Simulation summary

We ran transition-state theory on HSE06-D3(BJ)//r²SCAN+rVV10 with a ωB97M-V cluster correction on the etch step (*O)3Si(OCH3) + HF(g) → (*O)3SiF + CH3OH(g) (HF replacing OCH3) on α-cristobalite SiO2(101) with 4.9 OCH3 per nm² (1.63 nm² cell) (remark: r2SCAN+rVV10 missed its lab check on barriers) and found that its common logarithm of the rate in s⁻¹ per empty site for crossing the barrier from the gas at 1 Torr and 25 °C is -11.7, its common logarithm of the rate in s⁻¹ per empty site for crossing the barrier from the gas at 1 Torr and 250 °C is -5.8, its common logarithm of the rate in s⁻¹ per empty site for crossing the barrier from the gas at 1 Torr and 600 °C is -2.6, its base-10 logarithm of the first-order rate constant in s⁻¹ for reaction of the adsorbed reactant at 25 °C is -8.3, its base-10 logarithm of the first-order rate constant in s⁻¹ for reaction of the adsorbed reactant at 250 °C is 0.4 and its base-10 logarithm of the first-order rate constant in s⁻¹ for reaction of the adsorbed reactant at 600 °C is 5.0.